First-principles data

the reaction Mo((CH3)3CNH)(NH2)* → Mo(NH2)* + (CH3)3CNH* on Mo/N-terminated β-Mo2N(001) by r2SCAN+rVV10//rev-vdW-DF2 (remark: this method puts whole depositions too far uphill; the program warned about an electronic state) -> energy of reaction with all species adsorbed separately 0.79 eV
amorphous phase of La2Si2O7, reaction La-O + HF → La-F + H-O of one molecule with one La-O bond, attack at La 7-fold coordinated by O, leaving O 3-fold coordinated by La at 109° and 110° to the reacting bond, one 2.36 Å bond chosen for low TS and product energies by r2SCAN+rVV10 (remark: this method missed its lab check on reaction energies; a learned potential made the glass; other bonds change too; the search is unsure in glasses with a metal; the molecule falls apart with no barrier; the attacked bond doesn't fully break) -> ΔE_rxn (vs. free molecule + empty glass, negative = favourable) -2.69 eV
CH2C(O)CHCCH* → CH2CCHCCH* + O* on Al/Ir-terminated IrAl(110) by optB88-vdW//rev-vdW-DF2 (remark: not checked against measurements) -> energy of reaction with all species adsorbed separately 0.21 eV
the reaction CH3OH* → CH3* + OH* on Al-terminated Al3Ta(110) by r2SCAN+rVV10//rev-vdW-DF2 (remark: not checked against measurements) -> energy of reaction with all species adsorbed separately -1.58 eV
a-WO3 surface (4.1 OH nm⁻²) representing the native oxide of tungsten, reaction [C4H12NSi]H* + Hf(NMe2)4 → [C4H12NSi]Hf(NMe2)3* + HNMe2 (Hf(NMe2)4 = tetrakis(dimethylamido)hafnium) at a full inhibitor layer of bis(dimethylamino)dimethylsilane (bound by SiMe2(NMe2)2 + 2 H* → SiC4H13N* + C2H7N; 2.0 per nm²), 1.46 nm² of surface per supercell by ωB97M-V//r2SCAN+rVV10 (remark: not checked against measurements; one patch of a glass that a learned potential made; other bonds change too; the reference layer relaxed to a lower form) -> ΔE, separated reactants → adsorbed products -1.64 eV, reaction energy to the fully separated products, referenced to the separated reactants -0.39 eV
CHCCHCCH(a) → CHCCH(a) + CHC(a) on the molybdenum (321) surface by r2SCAN+rVV10//rev-vdW-DF2 (remark: not checked against measurements) -> energy of reaction with all species adsorbed separately -0.71 eV
amorphous SiO2 with 4.1 OH/nm², reaction Ru(chd)(CO)3 → Ru(chd)(CO)2* + CO (Ru(chd)(CO)3 = tricarbonyl(1,3-cyclohexadiene)ruthenium) at a full inhibitor layer of trimethoxy(propyl)silane (bound by Si(nPr)(OMe)3 + H* → SiC5H13O2* + CH4O; 2.8 per nm²), less one molecule per cell,, 1.45 nm² of surface per supercell by r2SCAN+rVV10 (remark: not checked against measurements; one patch of a glass that a learned potential made; the separated products may be too high; the slab has a lower form) -> reaction energy to the fully separated products, referenced to the separated reactants 0.85 eV
cyclo[CCHCH(O)CH2CH2CH]* + O* → cyclo[CCCH2CH2CH(O)CH]* + OH* on Ru(0001) by r2SCAN+rVV10//rev-vdW-DF2 (remark: not checked against measurements) -> energy of reaction with all species adsorbed separately 0.51 eV
surface reaction NH3* + I* ⟶ NH2* + HI* on the Ir(111) slab by optB88-vdW//rev-vdW-DF2 (remark: not checked against measurements) -> energy of reaction with all species adsorbed separately 2.05 eV
the reaction SiH2I2* → SiHI2* + H* on Ni-terminated δ-Ni2Si(100) (axes b < a < c) by optB88-vdW//rev-vdW-DF2 (remark: not checked against measurements; an adsorbate has partly split) -> energy of reaction with all species adsorbed separately -0.16 eV
Si(100)-(2×1) passivated with one Cl per dimer atom (two per dimer), etch step (*Si)SiCl3 + *Si-Cl → *Si-*Si + SiCl4(g), where the two that stay were already bonded before the step (SiCl4 leaving, with a neighbour's Cl; once the site has reacted with 2 HCl), periodic surface cell, 1.18 nm² in area by RPBE//r2SCAN+rVV10 (remark: r2SCAN+rVV10 missed its lab check on desorption; includes the strain of a crowded layer) -> ΔE_r for forming the separated products -0.89 eV, E_des(product) -0.44 eV
elementary step Ta(CH3O)3(NH3)(ad) → Ta(CH3O)2(NH3)(ad) + CH3O(ad) on ε-TaN(10-11) terminated by N atoms by optB88-vdW//rev-vdW-DF2 (remark: this method puts whole depositions too far uphill) -> energy of reaction with all species adsorbed separately -0.51 eV
amorphous Al2O3 with 7.2 OH/nm², reaction O-H* + CoCp(CO)2 → O-Co(CO)2* + CpH (CoCp(CO)2 = dicarbonyl(cyclopentadienyl)cobalt), 1.11 nm² of surface per supercell by rev-vdW-DF2//r2SCAN+rVV10 (remark: not checked against measurements; one patch of a glass that a learned potential made; the slab has a lower form) -> ΔE, separated reactants → adsorbed products -0.05 eV, reaction energy to the fully separated products, referenced to the separated reactants 0.29 eV, energy of desorption of the volatile product 0.34 eV
reaction Ir(acac)* → Ir(CH3C(O)CHC(CH2)O)* + H* on Si-terminated IrSi(011) (axes b < a < c), acac: acetylacetonate by rev-vdW-DF2 (remark: this method puts whole depositions too far uphill) -> energy of reaction with all species adsorbed separately -0.06 eV
otherwise H-covered Ge/Si(001)-(2×1) with 1 ML Ge, reaction SiH2* → Si* + H2(g) (elimination from an adsorbed fragment; the group's H leaves with one of its own H atoms) bridging neighbouring atoms of two dimers in one row (Ge and Ge), slab model with a 2.36 nm² lateral cell by rev-vdW-DF2//r2SCAN+rVV10 (remark: not checked against measurements) -> ΔE to the non-interacting products (reaction energy) 1.00 eV, E_rxn, adsorbed final state, no desorption 0.98 eV, energy required to desorb the gaseous product 0.02 eV
surface reaction CHCHO_ads → C2H2_ads + O_ads on single-crystal Cu(111) by RPBE//rev-vdW-DF2 (remark: not checked against measurements) -> energy of reaction with all species adsorbed separately 0.78 eV
the reaction SiHCl* → SiCl* + H* on Si-terminated Mo3Si(110) by RPBE//rev-vdW-DF2 (remark: not checked against measurements) -> energy of reaction with all species adsorbed separately 0.26 eV
cleavage of hydrogen from surface-bound SiH3Br, with SiH2Br and H both staying adsorbed, on TaSi2(10-12) terminated by silicon by optB88-vdW//rev-vdW-DF2 (remark: not checked against measurements) -> energy of reaction with all species adsorbed separately -0.78 eV
clean (100)-oriented TiN surface, reaction Hf(NMe2)4 → Hf(NMe2)3* + NMe2* (Hf(NMe2)4 = tetrakis(dimethylamido)hafnium), 1.16 nm² of surface per supercell by r2SCAN+rVV10 (remark: not checked against measurements) -> ΔE, separated reactants → adsorbed products -2.35 eV
the reaction CH3CH2CH3* → CH3CHCH3* + H* on Si-terminated C49-TiSi2(021) (axes a < c < b) by RPBE//rev-vdW-DF2 (remark: not checked against measurements) -> energy of reaction with all species adsorbed separately 0.16 eV
amorphous HfO2 with 6.7 OH/nm², reaction O-H* + Hf(MeCp)2Me2 → O-Hf(MeCp)Me2* + MeCpH (Hf(MeCp)2Me2 = dimethylbis(methylcyclopentadienyl)hafnium) at a full inhibitor layer of aniline (bound by aniline + OH* → C6H6N* + H2O; 4.2 per nm²), less one molecule per cell,, 1.19 nm² of surface per supercell by HSE06-D3(BJ)//r2SCAN+rVV10 (remark: not checked against measurements; a surface atom is drawn up, over an unknown barrier; one patch of a glass that a learned potential made) -> ΔE, separated reactants → adsorbed products 1.71 eV, reaction energy to the fully separated products, referenced to the separated reactants 0.84 eV
TiI4(a) + H(a) → TiI3(a) + HI(a) on Al3Ti(110) (Al-terminated) by optB88-vdW//rev-vdW-DF2 (remark: this method puts whole depositions too far uphill) -> energy of reaction with all species adsorbed separately 1.36 eV
amorphous-phase AlOF, ligand transfer F* + Sn(acac)2 → acac* + SnF(acac), which hands acac to a top Al atom (originally bonded to 4 F and 2 O), periodic surface cell, 1.39 nm² in area by HSE06-D3(BJ)//r2SCAN+rVV10 (remark: not checked against measurements; one site of one small amorphous model; the product has a lower form; the starting site has a lower form) -> energy of the separated products relative to the separated reactants 1.14 eV, E_des(product) 0.89 eV
clean GaAs(001)-β2(2×4), strained by −3.0% in its plane, reaction 2 As (top layer) → As2(g) + a dimer vacancy (desorption of a group V dimer) at the two atoms of one dimer (bare As and bare As), the dimer is a top one, 2.40 nm² cell by rev-vdW-DF2//r2SCAN+rVV10 (remark: not checked against measurements; for the first to leave a perfect terrace) -> ΔE to the non-interacting products (reaction energy) 3.00 eV
CH3NH2* → CH3NH* + H* on Al/Sc-terminated Al3Sc(111) by r2SCAN+rVV10//rev-vdW-DF2 (remark: not checked against measurements) -> energy of reaction with all species adsorbed separately -0.36 eV
hydroxylated monoclinic ZrO2(-111), with 4.5 bridging OH per nm², reaction C4H10O3P* + H2 → BuPO3H2 + H* at a full inhibitor layer of butylphosphonic acid (bound by BuPO3H2 + OH* → PC4H10O3* + H2O; 4.5 per nm²), 1.33 nm² cell by optB88-vdW//r2SCAN+rVV10 (remark: r2SCAN+rVV10 missed its lab check on layers' densities and losses; other bonds change too; the reference surface relaxed to a lower form) -> ΔE, separated reactants → adsorbed products 2.65 eV, reaction energy to the fully separated products, referenced to the separated reactants 3.48 eV, energy of desorption of the volatile product 0.83 eV
bare W(110), reaction MoCl5 → MoCl4* + Cl* at a full inhibitor layer of pyrrole (bound by pyrrole → C4H4N* + ½ H2; 4.7 per nm²), 1.48 nm² cell by optB88-vdW//r2SCAN+rVV10 (remark: not checked against measurements) -> ΔE, separated reactants → adsorbed products -0.90 eV
β-Si3N4(0001) with a mixed termination of 6.0 NH2 nm⁻² and 6.0 NH nm⁻², etch step (*N)2(*NH)SiF + PF5(g) → (*N)2SiF2···*NH(PF4) (PF5 adding across the Si-N back bond (to *NH)), simulation box with 1.50 nm² in-plane area by HSE06-D3(BJ)//r2SCAN+rVV10 with a ωB97M-V cluster correction (remark: not checked against measurements; other bonds change too) -> E(product) − E(separated reactants) 3.83 eV
CH2NC(a) → CH2(a) + CN(a), NiSi(111), Ni/Si termination by RPBE//rev-vdW-DF2 (remark: not checked against measurements) -> energy of reaction with all species adsorbed separately -0.49 eV
amorphous SiBCN with 8% H (modelled as Si28B24N54C8H10), reaction B-N + H2 → B-H + H-N of one molecule with one B-N bond, at one 1.46 Å bond picked as typical, with the attacked B bonded to 2 N and 1 C, and the leaving N to 2 B and 1 Si at angles of 113° and 137° to the bond by r2SCAN+rVV10 (remark: this method missed its lab check on reaction energies; the glass is a bond-switching model; this glass's gap and easiest reactions may be those of defects) -> ΔE_rxn (vs. free molecule + empty glass, negative = favourable) -0.30 eV
the reaction CH2CHCH* → CHCHCH* + H* on Hf/N-terminated HfN(100) by RPBE//rev-vdW-DF2 (remark: not checked against measurements; the program warned about an electronic state) -> energy of reaction with all species adsorbed separately 0.19 eV
reaction RuCp2* → Ru(Cp)* + (Cp)* on Al-terminated RuAl(100) by r2SCAN+rVV10//rev-vdW-DF2 (remark: this method puts whole depositions too far uphill) -> energy of reaction with all species adsorbed separately -1.60 eV